{"formula": "AlPt6Y2", "sg": "C2/m, no. 12", "xc": "HSE06", "remark": "doubtful: it includes the strain energy of another functional's geometry", "energy of formation [eV/atom]": -1.24}
{"formula": "Al3Zr12Mg", "sg": "P4/mmm, no. 123", "case": "In_{Al} center (site 2 of 2), substitution level 1/6", "xc": "HSE06", "density of states within about 0.4 eV of the Fermi level [states/eV per atom]": 0.698}
{"formula": "Zn3Ni2Rh", "sg": "P4/mmm, no. 123", "xc": "PBEsol", "bulk modulus [GPa]": 181}
{"formula": "NiCdCs2F6", "sg": "Fm-3m, no. 225", "case": "Ga_{Cd} center, substitution level 1/4", "xc": "HLE16", "remark": "not the ground state", "calculated gap between filled and empty levels [eV]": 0.000}
{"formula": "3R-NbSe2", "sg": "R3m", "xc": "TM", "density of states within about 0.4 eV of the Fermi level [states/eV per atom]": 0.731}
{"formula": "Ga4NAs3", "sg": "Amm2, no. 38", "case": "Zn_{Ga} center (next to 2 N), substitution level 1/16", "xc": "PBEsol", "substitution energy [eV]": 0.09}
{"formula": "TlGe3SbTe5", "sg": "Cm", "case": "neutral Sb-on-Te antisite (site 1 of 5), 30-atom cell", "xc": "HSE06", "calculated widest gap near the Fermi level [eV]": 0.638, "calculated gap between filled and empty levels [eV]": 0.000}
{"formula": "Al3NiCoRh", "sg": "P4mm, no. 99", "xc": "PBEsol+DMFT", "largest lasting moment of a d shell in the paramagnet [μB]": 0.294, "largest instantaneous moment of a d shell [μB]": 1.345}